Compound & Symmetry & Method & Bulk modulus K [GPa] \\
\hline
ordered Sr$_{0.5}$Ba$_{0.5}$O$_{2}$ & No. 12 & GGA-PBEsol & 80 \\